Computed values

Q: What does r²SCAN+U give for NiTeO3 (Pnma) (temperature: 600) (remark: without scattering by spins)?
A: The maximum directional κ_L at 600 K from the r2SCAN+U phonon Boltzmann transport equation is 2.70 W/m-K, the average lattice thermal conductivity of the isotopically pure crystal at 600 K (BTE, r2SCAN+U) is 2.45 W/m-K, the r2SCAN+U phonon thermal conductivity in the a direction at 600 K from Boltzmann transport theory is 2.30 W/m-K, the b-axis κ_L at 600 K from the phonon BTE with r2SCAN+U is 2.70 W/m-K and the c-axis lattice thermal conductivity at 600 K from the Boltzmann transport equation with r2SCAN+U is 2.31 W/m-K.